DFT results

HSE06 on r2SCAN geometries gives an O atom (bonded to 1 In, 1 Ga and 1 Zn; 2.96 Å from the defect) at an O vacancy holding one H (charge -1; as H on metal; the missing O was bonded to 1 Ga and 2 Zn; nearest metals Zn at 1.8 Å, Zn at 2.5 Å, Ga at 2.7 Å, Zn at 3.4 Å and Ga at 3.8 Å) in amorphous InGaZnO4 of low density (5.53 g/cm³) (remark: such values missed their lab check; a learned potential made the glass; metals trap two of the electrons, and in HSE06 such forms are almost never as stable as charge +1) a quadrupole coupling C_Q of ¹⁷O of 3.87 MHz.